Crystal	Case	Theory	Remark	Shift in adsorption energy vs. the clean surface (positive if weaker) [eV]
N2(ads) on Rh(111) with an initial EtCp coverage of 1.9 per nm²	slab area 1.57 × 10⁻¹⁴ cm² per cell	r2SCAN+rVV10//rev-vdW-DF2	the same calculation in rev-vdW-DF2 missed its lab check on clean surfaces; the slab's lower magnetic state isn't used; the clean surface's cell may differ in width	0.00
Ru(CH2CHCHCH2)(PhEt) adsorbed on Ru(0001) precovered with 7.5 O per nm²	1.59 nm² cell, PhEt: ethylbenzene	rev-vdW-DF2	this method missed its lab check on clean surfaces; an adsorbate's ring lies on the surface, and has nearly left its metal; an adsorbed state may be short-lived; a bond is so stretched that an adsorbate may be little more than its pieces	1.10
SiHCl2 adsorbed on the Co/Si-terminated (100) surface of CoSi precovered with 1.3 iPr-amd per nm²	1.56 nm² cell, iPr-amd: N,N'-diisopropylacetamidinate	optB88-vdW//rev-vdW-DF2	the same calculation in rev-vdW-DF2 missed its lab check on clean surfaces; the clean surface's cell may differ in width	-0.29
N2H4 on the (110) surface of molybdenum precovered with 1.1 C6H6 species per nm²	slab area 1.75 × 10⁻¹⁴ cm² per cell	rev-vdW-DF2	this method missed its lab check on clean surfaces; the clean surface's cell may differ in width	0.22